Calculated properties

HISS gives Sc4SbS2 [Cmcm, orthorhombic] (biaxially strained by -3% in the (001) plane) a calculated bandgap energy of 0.00 eV.
DFT-PBEsol gives Sr2Ni3ZnGe4 [P-4m2] a ΔHf of -0.50 eV/atom.
v2-sregTM gives V2MgO2F8 [C2/m, monoclinic] a calculated Eg^dir of 3.609 eV.
AM05 gives Ga3Al5P7As [R3m] a calculated bandgap energy of 1.43 eV.
DFT (r2SCAN) predicts that PdRuCo2 [P2_1/m, monoclinic] has a net spin moment of 1.20 Bohr magnetons per atom.
r²SCAN+D3(BJ) predicts that Pt3NbS8 [P-3m1, trigonal] (biaxially strained by +1.2% in the (0001) plane) has a length of lattice vector a of 3.549 Å, a c of 21.04 Å, a mass density of 6.763 g/cm3, a nearest-neighbor distance averaged over all atoms of 2.417 Å, a distance from platinum to the closest atom in its first coordination shell of 2.384 Å and a distance from Pt to its farthest first-shell neighbor of 2.389 Å.
PET-MAD-S 1.6 (machine-learned potential) predicts that In3Ga4P5As2 [R3m, rhombohedral] (biaxially strained by -3% in the (0001) plane) has an energy relative to the unstrained structure of 20.18 meV/atom and an average in-plane normal stress (+ tensile, − compressive) of -4.849 GPa.
r²SCAN+SOC predicts that PtTi2SiGe [I4/m, tetragonal] has a D(E) averaged from about 0.4 eV below to about 0.4 eV above EF of 0.606 states/eV per atom.